With HSE06 ΔSCF on r2SCAN+rVV10 geometries, we obtain for a surface Zn atom (bonded to H and 3 O; 1.2 Å below the adsorbate-free surface's top heavy atom) beside reacted trisilylamine (split into H8NSi3 (on O and Zn) and H (on Zn)) on hydroxylated wurtzite ZnO(0001), with 5.6 bridging OH per nm² (coverage 0.92 per nm²) (remark: its lab check passed, but had no case like this; the slab has an unscreened polarization field; the slab's own field lowers the top's lines by roughly 0.2 eV against the substrate's; other products may be lower) an E<sub>B</sub>(Zn 2p3/2) − E<sub>B</sub>(substrate Zn 2p3/2) of -0.04 eV.